DFT results

According to r²SCAN+rVV10, a gain peak (mostly the umbrella of CH3 bonded to C) in the infrared difference spectrum (after less before, reacting groups only, field normal to the surface, 20 cm-1 line width) of the step Si-H* + Hf(NEtMe)4 → Si-NEtMe* + HfH(NEtMe)3 on Si(100)-(2×1), with one H on each dimer atom (1.2 nm² cell) (remark: not checked against measurements; this method's intensities are noisy on Si and Ge, and weak ones by twofold or more; the product may have lower forms) has an infrared intensity per cell of a single line as high as the gain peak of 16 km/mol.